{"compound": "bare W(110) slab", "system": "surface W atom (bonded to H and 10 W, and to C of the adsorbate; level with the adsorbate-free surface's top heavy atom; one of 2 alike) beside the adsorbed product of the step GaMe3 → GaMe2* + Me*, adsorbed at a surface density of 0.88 × 10¹⁴ per cm²", "method": "PBEsol ΔSCF on r2SCAN+rVV10 geometries", "remark": "its lab check passed, but had no case like this; the product may have lower forms", "binding energy of the W 4f7/2 photoemission line (zero at the Fermi level, calibrated using one measured line) [eV]": 31.24, "W 4f7/2 binding energy shift relative to the substrate peak [eV]": -0.15}